Computed values

MACE-MPA-0 (machine-learned potential) gives a Si_{Ga} center (site 1 of 2) in defect chalcopyrite ZnGa2Te4 (space group I-4, #82) (site fraction 1/10) a substitution energy of 1.11 eV.